DFT results

Q: What does DFT-HSE06 give for Cr2LaSi2C (P4/mmm) (uniaxial strain ∥ [001]: +0.5%)?
A: The computed band gap is 0.00 eV.